r2SCAN+rVV10 predicts that Pca2₁ ZrO₂ with 6.25% Er on cation sites, compensated by vacancies on 1.56% of O sites (clamped to the polar phase's (001) plane at -2% biaxial strain, in its own lowest orientation, one quasi-random Zr30Er2O63 cell) has a cell volume per cation of 34.11 Å3 and a mean biaxial stress (tension positive) of -1.2 GPa.

rev-vdW-DF2 predicts that the band of the rock of SH2 bonded to Zn (mixed with the wag of SH2 bonded to Zn; the lower in wavenumber of 2 such; 2 modes per cell) at the reacting site before the step S-H* + HfCl4 → S-HfCl3* + HCl on zinc-blende ZnS(110), with one H2S for each top Zn, a third of them split into SH and H (1.2 nm² cell) (remark: not checked against measurements) has an IR intensity per cell from the dynamic dipole normal to the surface of 2.6 km/mol.

r2SCAN+rVV10 predicts that a free-standing (100) film of 3 cation layers cut from polar orthorhombic (Pca21) ZrO2 (polar axis c, bare) (remark: not checked against measurements; it may have no barrier to the lower form; only metastable) has an average cation Bader charge in cation layer 1 (counted from the surface with the higher vacuum level) of 2.57 e, an average cation Bader charge in cation layer 2 (counted from the surface with the higher vacuum level) of 2.67 e and an average cation Bader charge in cation layer 3 (counted from the surface with the higher vacuum level) of 2.60 e.

RPBE-D3//r2SCAN+rVV10 predicts that O₂/GaAs(100)(2×2) with As–S dimer termination (coverage 0.78 per nm², reacted: split into 2 × O (on As and Ga), 1 O-O bond opened) (remark: not checked against measurements; other products may be lower) has a ΔE_ads, reactive, from the gas phase (exothermic < 0) of -3.01 eV.

PBEsol ΔSCF on r2SCAN+rVV10 geometries gives a surface Hf atom (bonded to 5 O and H; 0.9 Å below the adsorbate-free surface's top heavy atom) beside reacted trisilylamine (split into H8NSi3 (on Hf and O) and H (on Hf)) on bare monoclinic HfO2(001) (coverage 0.95 per nm²) (remark: its lab check passed, but had no case like this; the surface is metastable, as it has a lower form; its calibration, in a metal, may not carry over; other products may be lower; less sure for a transition metal in a compound) a Hf 4f7/2 BE (vs. E_vac of the adsorbate-free surface, one-point calibration to experiment) of 21.51 eV.

ωB97M-V/SMD//B3LYP-D4 gives the attack of HCl on Sn(CH₃)₂(OH)-OSn(OH)₂CH₃ (a cluster representing a tin-oxo resist) that breaks the Sn–O bond in water (3 further explicit waters, etchant at 1 mol/L, its parts already together, a path on which the metal first binds the new group) (remark: this method missed its lab check; the vibrations don't confirm a saddle; a lower path may exist; the metal has fewer neighbors than in many solids, so may react far more easily than its film; the metal may hold too few waters; ωB97M-V's barriers on metals are below measured ones; forms with a further bridge, which can be much lower, were left out) a Δ‡G at 25 °C (greatest increase from the reactants or any preceding local minimum) of 22.5 kJ mol⁻¹ and a log10 k (Eyring, per bond, k in s⁻¹, 25 °C, 1 M preassociated etchant) of 8.8.

PBEsol on r2SCAN+rVV10 geometries gives an unsupported (100) nanosheet comprising 6 cationic layers of orthorhombic Pca21-ZrO₂ (polar axis c, 1×2 cell, bare, doped with 1 Hf for Zr per 51 Å² cell, dopants in the outermost cation layer) (remark: the same calculation in r2SCAN+rVV10 missed its lab check; the doped film is only metastable; the doped film is only metastable with the dopants in the middle) a segregation energy from the film's middle (negative if favorable) of 0.077 eV per Hf.

DFT (r2SCAN) gives a Pt-on-Al substitution in aluminum nitride AlN (net spin 1 μB at charge +2 and 2 μB at charge +1) (remark: such values missed their lab check) a relaxation energy in charge state +2, from the equilibrium geometry of charge state +1 of 0.54 eV, a Huang–Rhys factor in charge state +2, starting from the geometry of charge state +1 of 10, a ħΩ (charge +2, +2/+1 configuration coordinate) of 40 meV, a relaxation energy in charge state +1, from the equilibrium geometry of charge state +2 of 0.60 eV, a Huang–Rhys factor in charge state +1, starting from the geometry of charge state +2 of 11 and a ħΩ (charge +1, +2/+1 configuration coordinate) of 43 meV.

r2SCAN+rVV10//rev-vdW-DF2 gives the bond-breaking step H₂O₂* → OOH* + hydrogen adatom on rhodium (111) with a preadsorbed PF₃ density of 3.0 nm⁻² (1.01 nm² cell) (remark: the same calculation in rev-vdW-DF2 missed its lab check on clean surfaces' barriers; any barrier to entering the layer is left out; only an estimate, as no saddle converged; the slab's lower magnetic state isn't used; further bonds break past the saddle) a transition-state energy relative to the gas-phase reactant of -0.41 eV.

rev-vdW-DF2 on r2SCAN+rVV10 geometries predicts that one Fe atom on free-standing monolayer h-BN with a six-atom hole (one ring) whose 6 rim atoms each carry one H (remark: the same calculation in r2SCAN+rVV10 missed its lab check) has an E_TS (through-sheet penetration, free atom = 0) of -0.34 eV and an energy relative to an adatom on the pristine sheet at the transition state for passing through of -0.05 eV.

r2SCAN with a full core hole gives the mean spectrum of 8 random O atoms in amorphous In-Ga mixed oxide with a molar In-to-Ga ratio of 2:1 (defect-free, quenched sample 4, 1 eV broadening, energy scale calibrated to ZnO's measured peak) (remark: not checked against measurements; a learned potential made the glass) an O K-edge XAS peak cross-section (1st of 2 peaks) of 0.99 Mb and a X-ray absorption cross-section σ at the 2nd of 2 O K-edge peaks of 0.86 Mb.

G0W0@ωB97X-D3(BJ)//ωB97X-D3(BJ) gives gaseous SnH3(NMe2) (name: (dimethylamido)trihydridotin) (remark: not checked against measurements) a vertical ionization energy from occupied level 2 (counted from the HOMO, degenerate levels as one) of 11.4 eV, a vertical ionization energy from occupied level 3 (counted from the HOMO, degenerate levels as one) of 11.9 eV, a vertical ionization energy from occupied level 4 (counted from the HOMO, degenerate levels as one) of 11.9 eV, a vertical ionization energy from occupied level 5 (counted from the HOMO, degenerate levels as one) of 13.0 eV, a vertical ionization energy from occupied level 6 (counted from the HOMO, degenerate levels as one) of 13.8 eV and a vertical ionization energy from occupied level 7 (counted from the HOMO, degenerate levels as one) of 15.1 eV.

DFT (r2SCAN) gives an O atom (bonded to 2 In and 2 Ga; 3.07 Å from the defect) at interstitial H (charge +1; as a hydroxyl; nearest metals Ga at 2.5 Å, In at 2.6 Å, Ga at 2.7 Å, In at 2.9 Å and Ga at 2.9 Å) in a-In–Ga–Zn–O with cation ratio In:Ga:Zn = 2:3:1 (remark: such values missed their lab check; a learned potential made the glass) an oxygen-17 quadrupolar coupling C_Q of 3.68 MHz and an EFG tensor asymmetry of 0.87.

rev-vdW-DF2 gives the transition state for diffusion of O into the Si-terminated tetragonal WSi₂(112) surface (the most weakly bound atom of an adsorbed layer of 4.8 O atoms/nm² (4 per cell), with the others left on the surface, between its most stable site on the surface and that up to 2.15 Å deep) (remark: the saddle leads to a state with another adatom moved) a perpendicular height of oxygen measured from the outermost atoms of the clean surface of -0.91 angstrom and a nearest-neighbor O–O distance between this atom and the rest of the layer of 2.61 angstrom.

transition-state theory on r2SCAN+rVV10 gives the reaction Ti-O + CH3OH → Ti-OCH3 + H-O of one molecule with one Ti-O bond in a-TiO₂ (at one 1.84 Å bond picked for a low transition state, with the attacked Ti bonded to 6 O, and the leaving O to 2 Ti at an angle of 101° to the bond) (remark: not checked against measurements; a learned potential made the glass; other bonds change too; may be several orders of magnitude too high; the search is unsure in glasses with a metal; includes a lasting rearrangement of the glass; no tunnelling or back reaction) a log10 of the reaction rate per bond in s⁻¹ at 25 °C, in equilibrium with the gas at 1 bar of -1.7.

B2GP-PLYP-D3(BJ)//ωB97X-D3(BJ) predicts that the gas-phase dissociative ionization e⁻ + P(NEtMe)2(OH) → P(NEtMe)2 + OH⁺ + 2 e⁻ (remark: not checked against measurements) has a 0 K thermochemical limit for the reaction of 17.02 eV.

TASK on r2SCAN geometries gives rutile GeO₂ (P42/mnm) doped with Mo on 6.25% of the Ge sites (2.2×10²¹ cm⁻³) (periodic array of neutral dopants, at the undoped r2SCAN lattice, no spin-orbit coupling) (remark: not checked against measurements) a calculated mean energy of the lowest majority-spin Mo d gap level relative to the VBM of 1.27 eV, a calculated bottom of the lowest majority-spin Mo d level in the gap (above the valence band edge) of 1.18 eV, a calculated top of the lowest majority-spin molybdenum d state in the gap, referenced to the valence band top of 1.35 eV, a fractional occupation of the lowest majority-channel Mo d level in the gap of 100 % and a share on Mo of the lowest majority-spin Mo d level in the gap of 80 %.

CCSD(T)//ωB97X-D3(BJ) predicts that the gas-phase ion-pair formation e⁻ + SnF4(C2H4) → SnF4⁻ + C2H4⁺ + e⁻ (remark: not checked against measurements) has a 0 K thermochemical limit for the reaction of 8.44 eV.

r2SCAN+rVV10 gives Re_2 on Si(111):CH₃, one CH₃ per outermost Si atom (lowest flat-lying form) a shortest intracluster Re–Re distance of 2.05 angstrom, a closest contact with a surface H atom of 2.50 angstrom, a q_B(cluster) of 0.02 e, a Σm_Hirshfeld over the cluster atoms (spin only) of 1.9 μB and an adhesion energy of the cluster to the support, without cluster relaxation energy (positive = attractive) of 0.43 eV.

G0W0@ωB97X-D3(BJ)//ωB97X-D3(BJ) predicts that gaseous SiH2ClI (name: chloroiodosilane) (remark: not checked against measurements) has a vertical ionization energy from occupied level 8 (counted from the HOMO, degenerate levels as one) of 21.7 eV and a vertical ionization energy from occupied level 9 (counted from the HOMO, degenerate levels as one) of 25.8 eV.

DFT (r2SCAN) predicts that an O atom (bonded to 1 In and 2 Ga; 3.67 Å from the defect) at an O vacancy (charge +2; the missing O was bonded to 3 Ga; nearest metals Ga at 1.8 Å, Ga at 2.1 Å, Ga at 2.8 Å, In at 3.1 Å and Ga at 3.5 Å) in amorphous In-Ga mixed oxide with a molar In-to-Ga ratio of 1:2 (remark: not checked against measurements; a learned potential made the glass; without the cell's charged background, about 0.2 eV higher per unit of positive charge; with the core hole its sign may differ) has an initial-state ΔBE(O 1s) vs. the O mean in the defect-free film of -0.16 eV and an initial-state ΔBE(O 1s) vs. the same atom without the defect of 0.04 eV.

TASK on r2SCAN+rVV10 geometries predicts that 2H-MoS₂ (space group P63/mmc) with Cl replacing 1.56% of the S atoms (5.8×10²⁰ cm⁻³) (bulk layered crystal, periodic array of neutral dopants, at the undoped r2SCAN+rVV10 lattice, site symmetry m, no spin-orbit coupling) (remark: not checked against measurements; another form is close in energy, and other methods may prefer it) has a Cl-projected weight of the conduction-band edge of 0.9 % and a minority-spin CBM minus majority-spin CBM of -0.004 eV.

hybrid DFT (HSE06) gives interstitial O in amorphous In2O3 (at a site where it rests at charge 0 as a peroxide ion, with O bonded to In at 2.16 Å, In at 2.22 Å, and O bonded to In at 2.11 Å, In at 2.33 Å, In at 2.53 Å, Fermi level at the conduction band minimum, against ½O2) (remark: a learned potential made the glass; not checked against measurements, and a related check on crystals missed; one site in one model) a formation energy at charge -2 of -0.53 eV.

CCSD(T)//ωB97X-D3(BJ) gives the gas-phase dissociative electron attachment e⁻ + LaEt3 → LaEt2 + C2H5⁻ (remark: not checked against measurements) a 0 K thermochemical limit for the reaction of 2.91 eV.